Simulation summary

Compound; Symmetry; Case; Functional; Result; measured
YNaSSe; R3m; -; hybrid DFT (HSE06); calculated minimum direct band gap 3.820 eV; -
Rh2Hf2AsP; P-4m2; -; DD-RSH-CAM; calculated minimum direct band gap 1.174 eV; -
GaCsS2-mC16; C2/c; -; optB86b-vdW; calculated minimum direct band gap 3.136 eV; -
YK2BiSeS3; Pm; on the lattice of YTl2BiSeS3; hybrid DFT (HSE06); calculated minimum direct band gap 2.893 eV; -
ScYRb2S4; P2/m; -; hybrid DFT (HSE06); calculated minimum direct band gap 2.997 eV; -
argutite (GeO2); -; -1% uniaxial strain along [001]; QSGW; calculated minimum direct band gap 5.414 eV; unstrained GeO2 (rutile, P42/mnm): band gap 4.68 eV
InZn3AgS5; P1; at 1 GPa; DFT (r2SCAN); calculated minimum direct band gap 1.781 eV; -
H5NBr2; Imm2; at 2 GPa; DD-r²SCANH; calculated minimum direct band gap 7.621 eV; -
GeSi7; Cm; -1.6% biaxial strain in the (001) plane; GLLB-SC; calculated minimum direct band gap 1.280 eV; -
Sn7GeAs8Se8; P2; -; SCAN+rVV10; calculated minimum direct band gap 1.586 eV; -
NOClF4; I4cm; at 4.5 GPa; PBEsol+D3(BJ); calculated minimum direct band gap 2.002 eV; -
Si2GeSn; Cm; -1% uniaxial strain along [010]; hybrid DFT (HSE06); "calculated minimum direct band gap 0.689 eV; strain energy 0.965 meV/atom; uniaxial stress σ (positive in tension) -1.252 GPa"; -